{"formula": "cadmium zinc oxide (CdZn2O3)", "sg": "P3m1, trigonal", "case": "neutral Cd vacancy (VCd) (site 2 of 2), 36 atoms per supercell", "xc": "GGA-PBE", "average outward displacement of the defect's nearest neighbors [Å]": 0.071, "max. displacement of host atoms [Å]": 0.240}
{"formula": "CoNi2O3", "sg": "P-3m1", "case": "neutral Co vacancy, 24-atom cell", "xc": "GGA-PBEsol", "average outward displacement of the defect's nearest neighbors [Å]": 0.149, "max. displacement of host atoms [Å]": 0.149}
{"formula": "galena (lead sulfide)", "case": "neutral S on the Pb site (SPb), 32 atoms per supercell", "xc": "GGA-PBE", "average outward displacement of the defect's nearest neighbors [Å]": 0.034, "max. displacement of host atoms [Å]": 0.291}
{"formula": "In6PAs4Sb", "sg": "Pm, monoclinic", "case": "neutral In vacancy (VIn) (next to 2 As and 2 P), 24 atoms per supercell", "xc": "r²SCAN", "average outward displacement of the defect's nearest neighbors [Å]": -0.142, "max. displacement of host atoms [Å]": 0.265}
{"formula": "SnSi2Ge3", "sg": "I-4m2, tetragonal", "case": "neutral Sn on the Ge site (SnGe) (next to 2 Si and 2 Sn), 54-atom simulation cell, +1% equibiaxial strain parallel to (001)", "xc": "GGA-PBEsol", "average outward displacement of the defect's nearest neighbors [Å]": 0.120, "max. displacement of host atoms [Å]": 0.121}
{"formula": "Au2InSnSb2", "sg": "R3m", "case": "neutral Sb vacancy (10-fold site), 24-atom cell", "xc": "GGA-PBE", "average outward displacement of the defect's nearest neighbors [Å]": -0.095, "max. displacement of host atoms [Å]": 0.198}
{"formula": "magnesium zinc selenide (MgZnSe2)", "sg": "P3m1, trigonal", "case": "neutral Se on the Zn site (SeZn), 36-atom simulation cell, -0.8% equibiaxial strain parallel to (0001)", "xc": "GGA-PBEsol", "average outward displacement of the defect's nearest neighbors [Å]": 0.205, "max. displacement of host atoms [Å]": 0.268}
{"formula": "scandium niobium carbide (ScNbC2)", "sg": "R-3m, rhombohedral", "case": "neutral Nb vacancy (VNb), 28-atom supercell under -0.5% (0001) biaxial strain ({111} of the parent cubic lattice)", "xc": "GGA-PBE", "average outward displacement of the defect's nearest neighbors [Å]": 0.110, "max. displacement of host atoms [Å]": 0.120}
{"formula": "W3S4Se2", "sg": "Cm, monoclinic", "case": "neutral W vacancy (VW) (next to 5 S and 1 Se), 27 atoms per supercell", "xc": "rev-vdW-DF2", "average outward displacement of the defect's nearest neighbors [Å]": -0.002, "max. displacement of host atoms [Å]": 0.178}
{"formula": "HfZrO4 (HZO)", "sg": "P21/m, monoclinic", "case": "neutral Hf vacancy (VHf), 24 atoms per supercell", "xc": "GGA-PBEsol", "average outward displacement of the defect's nearest neighbors [Å]": 0.224, "max. displacement of host atoms [Å]": 0.285}
{"formula": "LaCuOSe (lanthanum copper oxyselenide)", "sg": "P4/nmm, tetragonal", "case": "neutral La vacancy (VLa), 32 atoms per supercell", "xc": "r²SCAN", "average outward displacement of the defect's nearest neighbors [Å]": 0.241, "max. displacement of host atoms [Å]": 0.241}
{"formula": "BaAgBi", "sg": "P63/mmc", "case": "neutral Ba vacancy, 24-atom cell", "xc": "r²SCAN", "average outward displacement of the defect's nearest neighbors [Å]": -0.030, "max. displacement of host atoms [Å]": 0.069}
{"formula": "TaNbRu6", "sg": "C2/m", "case": "neutral Ta vacancy, 32-atom cell", "xc": "r²SCAN", "average outward displacement of the defect's nearest neighbors [Å]": -0.087, "max. displacement of host atoms [Å]": 0.123}
{"formula": "potassium tantalum niobium oxide (K2TaNbO6)", "sg": "P4/mmm, tetragonal", "case": "neutral O vacancy (VO) (next to 2 Nb), 30 atoms per supercell", "xc": "GGA-PBEsol", "average outward displacement of the defect's nearest neighbors [Å]": 0.176, "max. displacement of host atoms [Å]": 0.176}
{"formula": "hafnium zirconium nitride (HfZr2N3)", "sg": "P2/m, monoclinic", "case": "neutral Hf vacancy (VHf), 24 atoms per supercell", "xc": "GGA-PBE", "average outward displacement of the defect's nearest neighbors [Å]": 0.118, "max. displacement of host atoms [Å]": 0.132}
{"formula": "tantalum tungsten nitride (TaW2N3)", "sg": "P31c, trigonal", "case": "neutral W vacancy (VW) (site 1 of 2), 36 atoms per supercell", "xc": "GGA-PBE", "average outward displacement of the defect's nearest neighbors [Å]": 0.085, "max. displacement of host atoms [Å]": 0.116}
{"formula": "ScSb3Se2Te4", "case": "neutral Sb vacancy (VSb) (site 3 of 3) in a sheet, 20 atoms per supercell", "xc": "GGA-PBE", "remark": "doubtful: the cell, or its vacuum, may be too small for this result", "average outward displacement of the defect's nearest neighbors [Å]": 0.119, "max. displacement of host atoms [Å]": 0.713}
{"formula": "Sn4SiGe3", "sg": "P3m1, trigonal", "case": "neutral Si vacancy (VSi), 32 atoms per supercell", "xc": "GGA-PBEsol", "average outward displacement of the defect's nearest neighbors [Å]": -0.473, "max. displacement of host atoms [Å]": 1.929}
{"formula": "iridium nickel arsenide (IrNiAs)", "sg": "P4/nmm, tetragonal", "case": "neutral Ir on the Ni site (IrNi), 24 atoms per supercell", "xc": "GGA-PBEsol", "average outward displacement of the defect's nearest neighbors [Å]": 0.056, "max. displacement of host atoms [Å]": 0.074}
{"formula": "vanadium germanide (VGe3)", "sg": "Pm-3n, cubic", "case": "neutral vanadium on the Ge site, 32 atoms per supercell", "xc": "GGA-PBE", "remark": "doubtful", "average outward displacement of the defect's nearest neighbors [Å]": -0.064, "max. displacement of host atoms [Å]": 0.178}
{"formula": "Ge3Si4", "sg": "P1, triclinic", "case": "neutral Si on the Ge site (SiGe) (site 1 of 6), 28 atoms per supercell", "xc": "r²SCAN", "average outward displacement of the defect's nearest neighbors [Å]": -0.036, "max. displacement of host atoms [Å]": 0.039}
{"formula": "TiAlC2", "sg": "R-3m", "case": "neutral Ti-on-Al antisite, 28-atom cell", "xc": "GGA-PBE", "average outward displacement of the defect's nearest neighbors [Å]": -0.011, "max. displacement of host atoms [Å]": 0.028}
{"formula": "Cr3Si-type Zr3Hg", "case": "neutral Zr on the Hg site (ZrHg), 32 atoms per supercell", "xc": "GGA-PBEsol", "average outward displacement of the defect's nearest neighbors [Å]": -0.002, "max. displacement of host atoms [Å]": 0.035}
{"formula": "WMo3S4Te4", "sg": "P3m1, trigonal", "case": "neutral Te vacancy (VTe) (site 3 of 4), 36 atoms per supercell", "xc": "rVV10", "average outward displacement of the defect's nearest neighbors [Å]": -0.217, "max. displacement of host atoms [Å]": 0.245}
{"formula": "MoNbS2Se2", "sg": "P-6m2, hexagonal", "case": "neutral Se on the S site (SeS), 24 atoms per supercell", "xc": "PBE+D3(BJ)", "average outward displacement of the defect's nearest neighbors [Å]": 0.028, "max. displacement of host atoms [Å]": 0.028}
{"formula": "Ag5CuSn2 intermetallic", "sg": "Pmm2, orthorhombic", "case": "neutral Sn vacancy (VSn) (site 1 of 2), 32 atoms per supercell", "xc": "GGA-PBE", "average outward displacement of the defect's nearest neighbors [Å]": -0.046, "max. displacement of host atoms [Å]": 0.123}
{"formula": "CaCN2", "sg": "R-3m", "case": "neutral Ca vacancy, 32-atom cell", "xc": "GGA-PBE", "average outward displacement of the defect's nearest neighbors [Å]": 0.257, "max. displacement of host atoms [Å]": 0.265}
{"formula": "Ga4Al2P5As", "sg": "Pmm2, orthorhombic", "case": "neutral Ga on the P site (GaP) (site 5 of 5), 48 atoms per supercell", "xc": "GGA-PBEsol", "average outward displacement of the defect's nearest neighbors [Å]": 0.093, "max. displacement of host atoms [Å]": 0.165}
{"formula": "Zn2Cd2Se3Te", "sg": "P3m1, trigonal", "case": "neutral Cd vacancy (VCd) (next to 4 Se), 32 atoms per supercell", "xc": "GGA-PBEsol", "average outward displacement of the defect's nearest neighbors [Å]": -0.235, "max. displacement of host atoms [Å]": 0.282}
{"formula": "scandium indium nitride (ScInN2)", "sg": "P2/m, monoclinic", "case": "neutral In vacancy (VIn) (site 2 of 2), 24 atoms per supercell", "xc": "r²SCAN", "average outward displacement of the defect's nearest neighbors [Å]": 0.114, "max. displacement of host atoms [Å]": 0.122}
{"formula": "Ge3Si7", "sg": "Cm, monoclinic", "case": "neutral Si vacancy (VSi) (site 2 of 7), 30 atoms per supercell", "xc": "GGA-PBE", "average outward displacement of the defect's nearest neighbors [Å]": -0.237, "max. displacement of host atoms [Å]": 0.381}
{"formula": "Ni4AgCuSn2 intermetallic", "sg": "R-3m, rhombohedral", "case": "neutral Ni on the Cu site (NiCu), 32 atoms per supercell", "xc": "GGA-PBEsol", "average outward displacement of the defect's nearest neighbors [Å]": 0.009, "max. displacement of host atoms [Å]": 0.026}